Calculated properties

Crystal	Space group	Case	Functional	Energy relative to the unstrained cell [meV/atom]	Mean in-plane stress, positive in tension [GPa]
trigonal Hf1 S6 Ti2	P-31m	(0001) biaxial strain, ε_∥ = -1.5%, ε_⊥ = 0	vdW-DF-cx	5.291	-2.850